First-principles data

Si-H oxidation of SiHF2-H by HO2⁻(aq), 3 further explicit waters, etchant at 1 mol/L, multistep oxidation by PBE0-D3(BJ)/SMD//B3LYP-D4 (remark: this method missed its lab check; no saddle was found, so a constrained structure stands in for it) → Gibbs free energy of the first transition state (Si-O bond formation and H transfer) relative to the separated reactants at 25 °C 21.8 kJ mol⁻¹
the aqueous cleavage of the Mo-O bond of MoO2(OH)-OMoO2OH (a cluster model of MoO3) by HO2⁻ (keeping its O-O bond), 3 further explicit waters, etchant at 1 mol/L, a path on which the metal first binds the new group by PBE0-D3(BJ)/SMD//B3LYP-D4 (remark: this method missed its lab check; the vibrations don't confirm a saddle; includes the metal's uptake of water; the metal may hold too few waters; forms with a further bridge, which can be much lower, were left out) → ΔG_TS1 relative to the sum of the isolated reactants (Mo–O bond making, T = 25 °C) -78.8 kJ mol⁻¹, free energy at 25 °C of the third activated complex (cleavage of the Mo-O bond) with the separated reactants taken as zero -59.2 kJ mol⁻¹
Ge–O bond cleavage in GeF3-OGe(OH)3 (a cluster model of GeO2) by HF in aqueous solution, 3 further explicit waters, etchant at 1 mol/L, associative path by PBE0-D3(BJ)/SMD//B3LYP-D4 (remark: this method missed its lab check; no saddle was found, so a constrained structure stands in for it; in ωB97M-V/SMD it lies below a neighboring minimum, so is no barrier from that side) → Gibbs free energy of the first transition state (Ge-F bond formation and H transfer) relative to the separated reactants at 25 °C 14.4 kJ mol⁻¹
the aqueous cleavage of the Si-Ge bond of SiH2(GeH3)-GeH3 (a cluster model of SiGe) by NH2O⁻, 3 further explicit waters, etchant at 1 mol/L, associative path by PBE0-D3(BJ)/SMD//B3LYP-D4 (remark: this method missed its lab check; no saddle was found, so a constrained structure stands in for it) → ΔG_TS1 relative to the sum of the isolated reactants (Si–O bond making, T = 25 °C) 31.4 kJ mol⁻¹
Si–Ge bond oxidation in SiH(GeH3)(SiH3)-GeH3 (SiGe cluster model) by aqueous H2O2, 3 further explicit waters, etchant at 1 mol/L, multistep oxidation by LC-ωPBE-D3(BJ)/SMD//B3LYP-D4 (remark: this method missed its lab check; in ωB97M-V/SMD it lies below a neighboring minimum, so is no barrier from that side) → ΔG_TS1 vs. isolated reactants (Si–O bond making plus 2 H transfers, T = 25 °C) 112.0 kJ mol⁻¹
wet-etch step in which aqueous HF cleaves the Si-H bond of SiGe (modeled as the cluster SiH(GeH3)2-H), 3 further explicit waters, etchant at 1 mol/L, associative path by ωB97M-V/SMD//B3LYP-D4 (remark: this method missed its lab check; in ωB97M-V/SMD it lies below a neighboring minimum, so is no barrier from that side) → ΔG_TS1 vs. isolated reactants (Si–F bond making plus 2 H transfers, T = 25 °C) 72.1 kJ mol⁻¹
Si–O bond cleavage by H3PO4 in the low-k organosilicate cluster model Si(CH3)2F-OSiH3 in aqueous solution, 3 further explicit waters, etchant at 1 mol/L, associative path by r2SCAN-D4/SMD//B3LYP-D4 (remark: this method missed its lab check; in ωB97M-V/SMD it lies below a neighboring minimum, so is no barrier from that side) → ΔG_TS1 relative to the sum of the isolated reactants (Si–O bond making, T = 25 °C) 73.4 kJ mol⁻¹
oxidation by H2O2 in water of the Si–Ge bond in SiGe under native oxide (modeled as a Si(OSiH3)2(GeH3)-GeH3 cluster), 3 further explicit waters, etchant at 1 mol/L, multistep oxidation by ωB97M-V/C-PCM//B3LYP-D4 (remark: this method missed its lab check; in ωB97M-V/SMD it lies below a neighboring minimum, so is no barrier from that side) → Gibbs free energy of the first transition state (Si-O bond formation and H transfer) relative to the separated reactants at 25 °C 71.7 kJ mol⁻¹
Si–O bond cleavage in Si(OH)3-OSi(OH)3 (a cluster model of SiO2) by H3PO4 in aqueous solution, 3 further explicit waters, etchant at 1 mol/L, associative path by PBE0-D3(BJ)/SMD//B3LYP-D4 (remark: this method missed its lab check; in ωB97M-V/SMD it lies below a neighboring minimum, so is no barrier from that side) → ΔG_TS1 relative to the sum of the isolated reactants (Si–O bond making, T = 25 °C) 55.1 kJ mol⁻¹, free energy of the hydrogen-transfer transition state TS2 with respect to the isolated reactants at 25 °C 62.0 kJ mol⁻¹, free energy at 25 °C of the third activated complex (cleavage of the Si-O bond) with the separated reactants taken as zero 69.6 kJ mol⁻¹
the aqueous cleavage of the Si-O bond of Si(OH)3-OSi(OH)3 (a cluster model of SiO2) by water, 4 further explicit waters, in pure water, associative path by ωB97M-V/SMD//B3LYP-D4 (remark: this method missed its lab check; in ωB97M-V/SMD it lies below a neighboring minimum, so is no barrier from that side) → ΔG_TS1 vs. isolated reactants (Si–O bond making plus 2 H transfers, T = 25 °C) 74.4 kJ mol⁻¹, free-energy change from the separated reactants to the second transition state (Si–O bond scission accompanied by hydrogen transfer) at 25 °C 73.2 kJ mol⁻¹
acid hydrolysis of the P–O bond in PO(OH)2-OSi(OH)3 (a cluster model of phosphosilicate glass) by H3O⁺ in aqueous solution, 3 further explicit waters, etchant at 1 mol/L, associative path by PBE0-D3(BJ)/SMD//B3LYP-D4 (remark: this method missed its lab check; in ωB97M-V/SMD it lies below a neighboring minimum, so is no barrier from that side; probably too high, as the hydronium must stay beside the bond) → Gibbs free energy of the first transition state (P-O bond formation and H transfer) relative to the separated reactants at 25 °C 102.6 kJ mol⁻¹
the aqueous cleavage of the B-N bond of B(OH)2-NHSiH3 (a cluster model of SiBN) by water, 3 further explicit waters, in pure water, associative path by LC-ωPBE-D3(BJ)/SMD//B3LYP-D4 (remark: this method missed its lab check; in ωB97M-V/SMD it lies below a neighboring minimum, so is no barrier from that side) → ΔG_TS1 relative to the sum of the isolated reactants (B–O bond making, T = 25 °C) 67.6 kJ mol⁻¹
Si-N bond scission by aqueous H2SO4 in Si(NHSiH3)3-NH2 (a model cluster for Si3N4), 3 further explicit waters, etchant at 1 mol/L, its parts already together, associative path by r2SCAN-D4/SMD//B3LYP-D4 (remark: this method missed its lab check; in ωB97M-V/SMD it lies below a neighboring minimum, so is no barrier from that side) → Gibbs free energy of the first transition state (Si-O bond formation and H transfer) relative to the separated reactants at 25 °C -7.2 kJ mol⁻¹
the aqueous cleavage of the Mo-O bond of MoO2(OH)-OMoO2OH (a cluster model of MoO3) by HF with H3O⁺, 3 further explicit waters, etchant at 1 mol/L, its parts already together, a path on which the metal first binds the new group by ωB97M-V/C-PCM//B3LYP-D4 (remark: this method missed its lab check; in ωB97M-V/SMD it lies below a neighboring minimum, so is no barrier from that side; includes the metal's uptake of water; the metal may hold too few waters; forms with a further bridge, which can be much lower, were left out) → Gibbs free energy of the first transition state (Mo-F bond formation and H transfer) relative to the separated reactants at 25 °C 30.2 kJ mol⁻¹, free energy at 25 °C of the third activated complex (cleavage of the Mo-O bond) with the separated reactants taken as zero 21.6 kJ mol⁻¹
W–O bond cleavage in WO2(OH)-OWO2OH (a cluster model of WO3) by HF2⁻ in aqueous solution, 3 further explicit waters, etchant at 1 mol/L, a path on which the metal first binds the new group by ωB97M-V/C-PCM//B3LYP-D4 (remark: this method missed its lab check; in ωB97M-V/SMD it lies below a neighboring minimum, so is no barrier from that side; includes the metal's uptake of water; the metal may hold too few waters; forms with a further bridge, which can be much lower, were left out) → ΔG_TS1 relative to the sum of the isolated reactants (W–F bond making, T = 25 °C) -75.6 kJ mol⁻¹, free energy at 25 °C of the third activated complex (cleavage of the W-O bond) with the separated reactants taken as zero -75.3 kJ mol⁻¹
the aqueous cleavage of the Si-Sn bond of SiF3-SnH3 (a cluster model of SiGeSn) by HF2⁻, 3 further explicit waters, etchant at 1 mol/L, associative path by PBE0-D3(BJ)/SMD//B3LYP-D4 (remark: this method missed its lab check; no saddle was found, so a constrained structure stands in for it) → ΔG_TS1 relative to the sum of the isolated reactants (Si–F bond making, T = 25 °C) 28.0 kJ mol⁻¹
aqueous-phase hydrolysis of the Si-C linkage by H3O⁺ in the SiF3-CH3 cluster representing a low-κ organosilicate dielectric, 1 further explicit water, etchant at 1 mol/L, associative path by ωB97M-V/C-PCM//B3LYP-D4 (remark: this method missed its lab check; no saddle was found, so a constrained structure stands in for it; in ωB97M-V/SMD it lies below a neighboring minimum, so is no barrier from that side; with so few waters the separated reactants lie too high, so the etchant seems too reactive) → ΔG_TS1 relative to the sum of the isolated reactants (Si–O bond making, T = 25 °C) 83.6 kJ mol⁻¹
Si–Si bond scission by OH⁻ in water for the silicon model cluster SiH2F–SiH3, 3 further explicit waters, etchant at 1 mol/L, associative path by r2SCAN-D4/SMD//B3LYP-D4 (remark: this method missed its lab check; no saddle was found, so a constrained structure stands in for it; in ωB97M-V/SMD it lies below a neighboring minimum, so is no barrier from that side) → Gibbs free energy of the first transition state (Si-O bond formation and H transfer) relative to the separated reactants at 25 °C 30.8 kJ mol⁻¹
Si-N bond breaking by H2O (HF-assisted, aqueous, Si3N4 cluster model SiF3-NHSiH3), 3 further explicit waters, etchant at 1 mol/L, associative path by DLPNO-CCSD(T)/CBS//B3LYP-D4 plus ωB97M-V/SMD solvation (remark: this method missed its lab check; in ωB97M-V/SMD it lies below a neighboring minimum, so is no barrier from that side; the vibrations don't confirm a saddle) → ΔG_TS1 relative to the sum of the isolated reactants (Si–O bond making, T = 25 °C) 32.7 kJ mol⁻¹
the aqueous cleavage of the Si-F bond of Si(SiH3)3-F (a cluster model of silicon after a halogen's etch) by water (helped by HF), 3 further explicit waters, etchant at 1 mol/L, associative path by ωB97M-V/C-PCM//B3LYP-D4 (remark: this method missed its lab check; no saddle was found, so a constrained structure stands in for it) → ΔG_TS1 relative to the sum of the isolated reactants (Si–O bond making, T = 25 °C) 67.2 kJ mol⁻¹
Si–O bond cleavage in SiF3-OSiF3 (a cluster model of SiO2) by HF2⁻ in aqueous solution, 3 further explicit waters, etchant at 1 mol/L, associative path by ωB97M-V/C-PCM//B3LYP-D4 (remark: this method missed its lab check; no saddle was found, so a constrained structure stands in for it) → Gibbs free energy of the first transition state (Si-O bond formation and H transfer) relative to the separated reactants at 25 °C 59.3 kJ mol⁻¹
F⁻-induced scission of the Si-Cl bond of the halogen-etched Si model cluster SiH(SiH3)2-Cl in water, 3 further explicit waters, etchant at 1 mol/L, associative path by r2SCAN-D4/SMD//B3LYP-D4 (remark: this method missed its lab check; no saddle was found, so a constrained structure stands in for it; in ωB97M-V/SMD it lies below a neighboring minimum, so is no barrier from that side) → ΔG_TS1 relative to the sum of the isolated reactants (Si–F bond making, T = 25 °C) 29.4 kJ mol⁻¹
Si-Ge bond breaking by H2O in the water-solvated Si(GeH3)(OH)2-GeH3 cluster model of SiGe, 3 further explicit waters, in pure water, associative path by DLPNO-CCSD(T)/CBS//B3LYP-D4 plus ωB97M-V/SMD solvation (remark: this method missed its lab check; in ωB97M-V/SMD it lies below a neighboring minimum, so is no barrier from that side) → Gibbs free energy of the first transition state (Si-O bond formation and H transfer) relative to the separated reactants at 25 °C 77.1 kJ mol⁻¹, ΔG‡ for H transfer via TS3 measured from the separated reactants at 25 °C 55.2 kJ mol⁻¹
aqueous cleavage of the Ge-Ge bond of GeH3-GeH3 (a cluster model of germanium) by F⁻, 3 further explicit waters, etchant at 1 mol/L, direct path with no adduct by DLPNO-CCSD(T)/CBS//B3LYP-D4 plus ωB97M-V/SMD solvation (remark: this method missed its lab check; no saddle was found, so a constrained structure stands in for it) → TS1 Gibbs energy minus the sum of the isolated reactant Gibbs energies (Ge-F formation, Ge-Ge scission, T = 25 °C) 141.7 kJ mol⁻¹, free energy of the second transition state (formation of the Ge–O bond) relative to the isolated reactants at 25 °C 145.5 kJ mol⁻¹
the aqueous cleavage of the Ge-H bond of GeF3-H by F⁻, 3 further explicit waters, etchant at 1 mol/L, associative path by ωB97M-V/SMD//B3LYP-D4 (remark: this method missed its lab check; no saddle was found, so a constrained structure stands in for it) → Gibbs free energy of the first transition state (Ge-O bond formation and H transfer) relative to the separated reactants at 25 °C 53.0 kJ mol⁻¹
aqueous cleavage of the Ge-Si bond of Ge(OSiH3)2(SiH3)-SiH3 (a cluster model of SiGe under its native oxide) by F⁻, 3 further explicit waters, etchant at 1 mol/L, associative path by r2SCAN-D4/SMD//B3LYP-D4 (remark: this method missed its lab check; no saddle was found, so a constrained structure stands in for it) → ΔG_TS1 relative to the sum of the isolated reactants (Ge–F bond making, T = 25 °C) 41.9 kJ mol⁻¹
Ge–H bond-breaking reaction between HF and the Ge(GeH3)(OH)2–H cluster model of Ge in water, 3 further explicit waters, etchant at 1 mol/L, associative path by ωB97M-V/C-PCM//B3LYP-D4 (remark: this method missed its lab check; in ωB97M-V/SMD it lies below a neighboring minimum, so is no barrier from that side) → ΔG_TS1 vs. isolated reactants (Ge–F bond making plus 2 H transfers, T = 25 °C) 57.8 kJ mol⁻¹
Si–Si bond scission by OH⁻ in water for the silicon model cluster SiF3–SiH3, 3 further explicit waters, etchant at 1 mol/L, associative path by LC-ωPBE-D3(BJ)/SMD//B3LYP-D4 (remark: this method missed its lab check; no saddle was found, so a constrained structure stands in for it) → ΔG_TS1 relative to the sum of the isolated reactants (Si–O bond making, T = 25 °C) 45.7 kJ mol⁻¹
hydrolytic cleavage of the Si–H bond in Si(SiH3)(OH)2-H (a cluster representing silicon) in liquid water, 3 further explicit waters, in pure water, associative path by DLPNO-CCSD(T)/CBS//B3LYP-D4 plus ωB97M-V/SMD solvation (remark: this method missed its lab check; in ωB97M-V/SMD it lies below a neighboring minimum, so is no barrier from that side) → ΔG_TS1 vs. isolated reactants (Si–O bond making plus 2 H transfers, T = 25 °C) 100.4 kJ mol⁻¹
Nb–O bond cleavage in NbO(OH)2-ONbO(OH)2 (a cluster model of Nb2O5) by HF2⁻ in aqueous solution, 3 further explicit waters, etchant at 1 mol/L, a path on which the metal first binds the new group by LC-ωPBE-D3(BJ)/SMD//B3LYP-D4 (remark: this method missed its lab check; in ωB97M-V/SMD it lies below a neighboring minimum, so is no barrier from that side; includes the metal's uptake of water; the metal may hold too few waters; forms with a further bridge, which can be much lower, were left out) → Gibbs free energy of the first transition state (Nb-F bond formation and H transfer) relative to the separated reactants at 25 °C -3.8 kJ mol⁻¹
Si(OH)2F–OSiH3 + H3O⁺(aq) (Si–O acid hydrolysis, SiO2 cluster model), 1 further explicit water, etchant at 1 mol/L, associative path by ωB97M-V/SMD//B3LYP-D4 (remark: this method missed its lab check; in ωB97M-V/SMD it lies below a neighboring minimum, so is no barrier from that side; with so few waters the separated reactants lie too high, so the etchant seems too reactive) → Gibbs free energy of the first transition state (Si-O bond formation and H transfer) relative to the separated reactants at 25 °C 72.9 kJ mol⁻¹
Si–Sn bond oxidation in Si(OH)3-SnH3 (SiGeSn cluster model) by aqueous H2O2, 3 further explicit waters, etchant at 1 mol/L, multistep oxidation by PBE0-D3(BJ)/SMD//B3LYP-D4 (remark: this method missed its lab check; the vibrations don't confirm a saddle) → ΔG_TS1 relative to the sum of the isolated reactants (Si–O bond making, T = 25 °C) 58.5 kJ mol⁻¹